When Y2PtZn (space group #123) (-0.5% equibiaxial strain in (001)) is calculated with r2SCAN (remark: without LO-TO splitting), the maximum zone-center phonon frequency (no LO-TO splitting) is 188 cm⁻¹. When C49 zirconium disilicide is calculated with vdW-DF, the enthalpy of formation is -0.51 eV/atom. In experiments on it, the formation enthalpy is -159.4 kJ/mol (orthorhombic, 298 K). When AgLi3H8N4 (space group #82) (+3% equibiaxial strain in (001)) is calculated with PBEsol, the strain energy is 1.711 meV/atom and the mean in-plane normal stress in the tension-positive convention is 1.375 GPa. We ran PBE on TiNbGe4 (space group #22) and found that its volume per atom is 16.3 Å3/atom. We ran PBE on ordered Hf0.25Zr0.25Ti0.5O2 (space group #44) and found that its computed Eg (direct) is 2.536 eV. When Sn2GeSiO8 (space group Cmm2) is calculated with HSE06@PBE, the computed band-gap energy is 3.31 eV. When YSc2In2N5 (space group #8) (+1% equibiaxial strain in (001)) is calculated with PBEsol, the d_max from Y to its first coordination shell is 2.396 Å and the εzz (z normal to the (001) plane) is -0.739 %. When ordered Sn1.5Ge0.5SiN4 (space group #5) is calculated with PET-OMAD-S (machine-learned potential), the enthalpy of formation is -0.29 eV/atom. When SrAl2SnO6 (space group R32) is calculated with TPSS (remark: doubtful: it includes the strain energy of another functional's geometry), the enthalpy of formation is -2.55 eV/atom. When SbFeO2F2 (space group #15) is calculated with LDA, the magnetic moment per atom is 0.00 Bohr magnetons per atom. We ran PBE on ordered Na0.5Li0.5Si (space group #44) (remark: without LO-TO splitting) and found that its maximum zone-center phonon frequency (no LO-TO splitting) is 562 cm⁻¹. We ran revPBE on a two-dimensional structure of BiSb3Se6 (remark: doubtful) and found that its CBM depth below vacuum is 3.82 eV. When Sr2TiPbO6 (space group #225) is calculated with WC, the me* is 0.37 m_e. We ran PBEsol on Li2NbBiO6 (space group #148) and found that its lattice parameter a is 5.211 Å, its unit-cell parameter c is 14.31 Å, its ρ is 6.095 g/cm^3 and its nearest-neighbor distance averaged over all atoms is 1.972 Å. We ran PBEsol on Cs2AgInCl6 double perovskite (space group Fm-3m) (+2% uniaxial strain along [111], other dimensions held) (remark: doubtful) and found that its directionally averaged hole effective mass (harmonic mean) is 0.635 m_e. We ran r2SCAN on CuZn7O8 (space group #38) and found that its enthalpy of formation is -1.47 eV/atom.